We ran r2SCAN meta-GGA on O transport along the Σ11 (113)/[1-10] symmetric tilt grain boundary in face-centred cubic Ag (remark: this method missed its lab check) and found that its energy of substitutional O relative to the lowest-energy O configuration there is 0.68 eV and its E(O_i) − E(most stable O state there) is 0.00 eV.